Calculated properties

When a Ga atom (bonded to 4 O at 1.82 to 1.86 Å) in amorphous InGaZnO4 with a low mass density of 5.24 g cm⁻³ (defect-free, quenched sample 4) is calculated with LAK on r²SCAN geometries (remark: such values missed their lab check; a learned potential made the glass), the gallium-71 quadrupolar coupling C_Q is 16.8 MHz.